[PBE0-D3(BJ)//ωB97X-D3(BJ)] gas-phase dissociative ionization e⁻ + Hdmamp → CH2NMe2⁺ + (CH3)2COH + 2 e⁻, parent molecule: 1-dimethylamino-2-methyl-2-propanol: thermochemical threshold at 0 K = 8.62 eV
[ωB97M-V//r²SCAN+rVV10] δ-ZnCl2(100), reaction Zn* + 2 Cl* + 2 HNMe2(g) → Zn vacancy + Zn(NMe2)2(g) + 2 HCl(g) at a top Zn atom (originally bonded to 4 Cl), 1.82 nm² cell (remark: r2SCAN+rVV10 missed its lab check on which materials etch): energy of the overall reaction per atom removed = 5.14 eV
[r²SCAN on HSE06 geometries] α-Al2O3 (R-3c), magnesium incorporated on the aluminum sublattice (Mg_Al), charge 0, spin 1/2, about C1 symmetry, nucleus: Al with 6 O at 1.85 to 1.95 Å, 1.94 Å from the atom with the most spin: ²⁷Al nuclear quadrupole coupling constant (NQCC) = 3.52 MHz, Voronoi spin population of the atom = -0.005 electrons
[HSE06] m-HfO2, titanium interstitial (Ti_i), M_tot = 0 μ_B at q = +2, M_tot = 1 μ_B at q = +1 (remark: the spin is unsure): mass-weighted structural difference ΔQ = (Σ mi ΔR_i²)^½ between charge states +2 and +1 = 1.91 amu^½ Å, maximum ionic displacement between the +2 and +1 charge states = 0.14 Å
[HSE06 on r²SCAN geometries] ZrN (Fm-3m), Ni migration by the vacancy mechanism, on N's site, paired with a vacancy of N (remark: not checked against measurements; a hybrid on so coarse a k-mesh is unreliable in a metal; activation energies built on it missed their lab check): barrier to long-range 3D migration = 2.97 eV
[r²SCAN+rVV10] Gd,Ga-codoped m-ZrO2 (P21/c), 3.12% Gd and 3.12% Ga per cation site, compensating V_O on 1.56% of O sites, zero external stress, random alloy modelled by one Zr30GdGaO63 SQS: average transverse effective charge Z*T of Gd = 3.99 e, average transverse effective charge Z*T of Zr = 5.26 e, average transverse effective charge Z*T of Ga = 3.58 e, average transverse effective charge Z*T of O = -2.63 e
[rev-vdW-DF2] Ta(NMe2)5 adsorbed on bare RuAl(110), coverage 1.00 per nm², reacted: split into TaC8H24N4 (on Al and Ru), C2H5N (on Al and Ru) and H (on Ru), 1 Ta-N and 1 C-H bonds opened (remark: the same calculation in r2SCAN+rVV10 missed its lab check; other products may be lower): reactive chemisorption energy, gas-phase reference (negative = exothermic) = -2.68 eV
[r2SCAN] near-interface As dangling-bond trap with Al, Ga and In back bonds (one of each) for Al2O3 on As-terminated In0.5Ga0.5As(001), 1.1 Å into the In0.5Ga0.5As from interface 1, the upper As-terminated (001) face of In0.5Ga0.5As against Al2O3, total charge +1, reaction: As-H + H in a bond of the channel → bare As + H2 (remark: one path at one site in one model; the bonds that change differ from those named; not checked against measurements): initial state (IS) energy with the zero set at the noninteracting neutral dangling bond, gas-phase H2 and In0.5Ga0.5As valence-band-edge hole = -0.30 eV, transition-state energy relative to an isolated neutral dangling bond, gas-phase H2 and a hole at the valence-band maximum of In0.5Ga0.5As = 0.96 eV, final-state energy minus the summed energies of the lone neutral dangling bond, gas-phase H2 and a hole at the In0.5Ga0.5As valence band edge = -0.02 eV
[r²SCAN+rVV10] amorphous HfSiO4, reaction Si-O + H2O → Si-OH + H-O of one molecule with one Si-O bond, mean over 3 typical bonds (remark: barely checked against measurements; a learned potential made the glass; probably about 0.2 eV too low, to judge by coupled cluster on molecules; the search is unsure in glasses with a metal; at some sites the attacked bond doesn't fully break; at some sites it includes the molecule's move from another atom, where it may react more easily): reaction barrier measured from the molecule's most stable state beside the bond = 1.89 eV
[r2SCAN] amorphous InGaZnO4 cooled from the melt at 3 K/ps, Ga atom (bonded to 4 O; 3.84 Å from the defect) at an O vacancy (charge 0; the missing O was bonded to 1 In, 1 Ga and 2 Zn; nearest metals Zn at 1.7 Å, Ga at 1.8 Å, Zn at 2.3 Å, In at 2.4 Å and Zn at 2.9 Å) (remark: not checked against measurements; a learned potential made the glass; with the core hole its sign may differ): ΔEB(Ga 1s, initial state) with respect to the pristine-film Ga average = -0.37 eV, initial-state Ga 1s core-level binding energy shift relative to the same atom in the defect-free structure = -0.04 eV
[RPBE] Co/Ru(0001) (single adatom, 1 ML H in fcc hollows) (remark: the same calculation in r2SCAN+rVV10 missed its lab check on metal adatoms): adsorption energy referenced to the isolated gas-phase atom (negative if bound) = -2.523 eV
[ωB97M-V/SMD//B3LYP-D4] the aqueous cleavage of the Ti-N bond of Ti(OOH)(OH)2-NHTi(OH)3 (a cluster model of titanium nitride in peroxide) by HF with H3O⁺, 3 further explicit waters, etchant at 1 mol/L, its parts already together, a path on which the metal first binds the new group (remark: this method missed its lab check; rough, as its top isn't a saddle; the metal has fewer neighbors than in many solids, so may react far more easily than its film; the metal may hold too few waters; ωB97M-V's barriers on metals are below measured ones; forms with a further bridge, which can be much lower, were left out): gas-phase electronic energy term in the Gibbs free energy barrier ΔG‡ at 25 °C = -44.2 kJ/mol, ΔΔG‡_solv (continuum model, 25 °C) = 86.3 kJ/mol, zero-point vibrational energy (ZPVE) contribution to the Gibbs energy of activation at 25 °C = -11.8 kJ/mol, ΔH_therm contribution to ΔG‡(25 °C) = 0.7 kJ/mol, −TΔS contribution to ΔG‡ at 25 °C = -2.7 kJ/mol
[harmonic transition-state theory on rev-vdW-DF2] reaction Mo((CH3)3CN)(NH2)* → Mo((CH3)3CNH)(NH)* on Mo/N-terminated β-Mo2N(001) (remark: this method missed its lab check on barriers; a much lower path may exist): log10(k_rev/s⁻¹) at 300 °C = -5.0
[rev-vdW-DF2//r²SCAN+rVV10] AlN(10-10), with one OH on each top Al and one H on each top N, after adsorbing 1.1 HF per nm², reaction HF(g) → HF(surface, split or whole), 0.93 nm² cell (remark: not checked against measurements; a rebuilt layer, which a real surface needn't reach; the starting surface has a lower form): mean energy change of the reaction on going from zero to this coverage = -2.37 eV
[r2SCAN] amorphous In-Ga-Zn oxide (In:Ga:Zn = 2:2:1), O atom (bonded to 1 In, 1 Ga and 2 Zn; 3.77 Å from the defect) at interstitial H (charge +1; as a hydroxyl; nearest metals Zn at 2.4 Å, Zn at 2.6 Å, In at 2.7 Å, In at 2.7 Å and In at 2.8 Å) (remark: not checked against measurements; a learned potential made the glass; without the cell's charged background, about 0.2 eV higher per unit of positive charge; with the core hole its sign may differ): ΔEB(O 1s, initial state) with respect to the pristine-film O average = -0.04 eV, initial-state O 1s core-level binding energy shift relative to the same atom in the defect-free structure = 0.20 eV
[PBEsol] IrSi (Pnma), silicon-on-iridium-site plus iridium monovacancy pair (remark: not checked against measurements; the perfect crystal would probably distort at 0 K; the crystal distorts easily, so it may depend on the cell; may not be converged with the cell's size): pairing energy for Ir vacancy and Si on Ir's site (positive = bound) = 0.06 eV
[r²SCAN with half a core hole] amorphous In-Ga-Zn-O (In:Ga:Zn = 2:1:2), O atom (neighbours In at 2.13 Å (which has 5 O), In at 2.20 Å (6 O), In at 2.22 Å (5 O), In at 2.52 Å (6 O); 2.34 Å from the defect) at an O vacancy (charge +2; the missing O was bonded to 3 In and 1 Zn; nearest metals In at 2.1 Å, Zn at 2.1 Å, In at 2.3 Å, In at 2.7 Å and In at 3.3 Å) (remark: such values missed their lab check; a learned potential made the glass): change in oxygen K-edge X-ray absorption onset energy from that of the same atom without the defect = -0.14 eV, shift in the center of gravity of the O K-edge absorption relative to the same atom without the defect = 0.16 eV
[CCSD(T)//ωB97X-D3(BJ)] gas-phase dissociative electron attachment e⁻ + GeMe2(NH2)2 → GeMe2(NH2) + NH2⁻ (remark: not checked against measurements): thermochemical threshold at 0 K = 3.08 eV
[r2SCAN] GaAs, scandium incorporated on the gallium sublattice (Sc_Ga): dNN(Sc–As) at q = 0 = 2.57 Å, Sc off-site displacement, q = 0 = 0.14 Å
[rev-vdW-DF2] saddle point for O migration into the Si-terminated (110) surface of Mo3Si, O at 1.5 at./nm², between its strongest binding sites 0 to 2.15 Å and 2.15 to 4.3 Å under the surface: O z-coordinate relative to the top atoms of the clean slab (positive towards vacuum) = -3.66 Å, nearest O–Si separation = 1.69 Å, nearest O–Mo separation = 2.02 Å, QTAIM charge of O = -1.44 e
[r²SCAN on HSE06 geometries] diamond cubic Si (Fd-3m), C on Si's site next to interstitial F, charge 0, spin 1/2, about Cs symmetry, nucleus: Si with 4 Si at 2.33 to 2.39 Å, 2.39 Å from the atom with the most spin, mean of 2 alike (remark: this charge is never the stable one; probably depends on the cell's size; the isotropic part lacks core polarization): isotropic ²⁹Si hyperfine parameter A_iso = -51.3 MHz, ²⁹Si dipolar hyperfine coupling T (A∥ = a_iso + 2T) = -2.64 MHz
[RPBE at r²SCAN's lattice] alpha-quartz SiO2, magnesium–hydrogen complex (Mg_Si–H_i), charge -1, C1 symmetry, local vibrational mode: the 2nd highest of 3, a bend or wag of H across its bond to O, in a phonon gap (remark: its lab check passed, but had no case like this): vibrational wavenumber in the harmonic approximation using a cell with 72 sites and a single k point = 1017 1/cm
[HISS] a Si dangling bond (backed by two Si and one O) near the interface of HfO2 on Si(001), 0.6 Å into the Si from interface 2, the lower (001) face of Si against HfO2, total charge +1, reaction: Si-H + H on an anion → bare Si + H2 (remark: one path at one site in one model; the reactants have a lower arrangement; the same calculation in HSE06 missed its lab check): forward energy barrier = 1.77 eV, reaction energy = 1.65 eV
[HSE06 on r²SCAN+rVV10 geometries] α-PbO2-type TiO2 with 4 Al for Ti and 4 Sb for Ti in 8 formula units, lowest arrangement found, stress-free (remark: the same calculation in r2SCAN+rVV10 missed its lab check; these methods wrongly put other TiO2 phases below rutile; the α-PbO2-type cell's phonons weren't tested): total-energy difference (this phase minus rutile) = 28.5 meV per formula unit
[r²SCAN+rVV10] (2,4-dimethylpentadienyl)(ethylcyclopentadienyl)ruthenium adsorbed on hydroxylated anatase TiO2(001), with 4.7 terminal OH per nm², 0.78 intact molecules per nm² (remark: the real surface's reconstruction is left out): deformation energy of the substrate = 0.10 eV, deformation energy of the adsorbate = 0.06 eV, E_int between the deformed adsorbate and surface = -1.29 eV, Ec^nl contribution to E_ads = -0.58 eV
[r2SCAN] amorphous In-Ga-Zn-O (In:Ga:Zn = 1:1:4), In atom (bonded to 6 O; 2.72 Å from the defect) at interstitial H (charge -1; as a hydroxyl; nearest metals Ga at 2.5 Å, In at 2.5 Å, In at 2.6 Å, In at 2.7 Å and Zn at 2.8 Å) (remark: not checked against measurements; a learned potential made the glass; it may ionize in a larger cell; metals trap two of the electrons, and in HSE06 such forms are almost never as stable as charge +1; includes a lasting rearrangement of the glass; without the cell's charged background, about 0.2 eV higher per unit of positive charge; with the core hole its sign may differ): ΔEB(In 1s, initial state) with respect to the pristine-film In average = 0.07 eV, initial-state In 1s core-level binding energy shift relative to the same atom in the defect-free structure = 0.19 eV
[ωB97M-V//ωB97X-D3(BJ)] gas-phase dissociative electron attachment e⁻ + SiF3(OiPr) → SiF3 + OiPr⁻ (remark: not checked against measurements): thermochemical threshold at 0 K = 3.77 eV
[a collision-limit estimate on ωB97M-V//PBE0-D3(BJ)] the gas-phase reaction Cr(CO)5(CNMe) → Cr(CO)5 + CNMe, CNMe: methyl isocyanide (remark: not checked against measurements): upper bound on log10(k∞/s⁻¹) at 200 °C = -0.9, upper bound on log10(k∞/s⁻¹) at 300 °C = 2.5, upper bound on log10(k∞/s⁻¹) at 400 °C = 4.9
[optB88-vdW//rev-vdW-DF2] dissociation of adsorbed SiClN(C(CH3)(NCH(CH3)2))(CH(CH3)2) into adsorbed iPr-amd and adsorbed SiCl on Co/Si-terminated CoSi(100), iPr-amd: N,N'-diisopropylacetamidinate (remark: the same calculation in rev-vdW-DF2 missed its lab check): reaction barrier measured from the adsorbed reactant = 0.10 eV
[r²SCAN+rVV10//rev-vdW-DF2] H adatom on Rh(111) precovered with 6.0 NH per nm², in-plane cell area 1.01 nm² (remark: the same calculation in rev-vdW-DF2 missed its lab check on clean surfaces; the slab's lower magnetic state isn't used): formation energy w.r.t. H2 gas = -0.54 eV, E_ads − E_ads(clean surface), positive if weaker = 0.09 eV
[ωB97X-D3(BJ)] ligand redistribution SiH(CH3)3(g) + Si2H6(g) → SiH2(CH3)2(g) + CH3SiH2SiH3(g): change in entropy from reactants to products at 298 K and 1 bar = 18.6 J/(mol K), ZPE correction to ΔH_rxn = 1.6 kJ/mol
[a collision-limit estimate on r²SCAN-D4//PBE0-D3(BJ)] gas-phase reaction [InF3]2 → 2 InF3 (remark: not checked against measurements): upper bound on log10(k∞/s⁻¹) at 200 °C = -4.1, upper bound on log10(k∞/s⁻¹) at 300 °C = -0.2, upper bound on log10(k∞/s⁻¹) at 400 °C = 2.6